{"compound": "Cs6Fe2O5", "space_group": "Cm", "method": "DFT (PBEsol)", "unit-cell parameter a [Å]": 7.361, "lattice constant b [Å]": 12.09, "lattice parameter c [Å]": 7.229}